Simulation summary

Formula  Functional  Remark  Result
CH₃CHCH₃ adsorbed on the (110) facet of Al₃Ti with Al as the terminating layer  optB88-vdW//rev-vdW-DF2  the same calculation in rev-vdW-DF2 missed its lab check  formation energy referenced to gas-phase CH₄ and H₂ 1.68 eV
CH₃C(CH₃)(O)NC(CH₃)N(ads) on Cu(111)  r2SCAN+rVV10//rev-vdW-DF2  the same calculation in rev-vdW-DF2 missed its lab check  reaction energy of formation from gaseous CH₄, NH₃, H₂O and H₂ 5.84 eV